1. O vacancy with added NH near the a-HfO₂/a-In₂O₃ interface, d_int = 5.4 Å (in a-HfO₂, from interface #1): HISS (remark: one site in one model; shallow levels aren't counted; the passivant doesn't stay bonded at the defect; a nearby site is lower; a lower state of another sort isn't counted; includes a wider rearrangement of the stack) most stable defect charge state with the Fermi energy at the amorphous In₂O₃ valence-band edge 4 e, stable charge state with the Fermi level at the conduction band minimum of a-In₂O₃ 0.00 e